DFT results

DFT-r2SCAN run on monoclinic ordered In0.5Al0.25Ga0.25Se [No. 5] (remark: doubtful: the cell and its end members may not have kept one structure) finished: excess enthalpy over a mechanical mixture of C2/c InGaSe2 and C2/c InAlSe2 = 1.696 meV per atom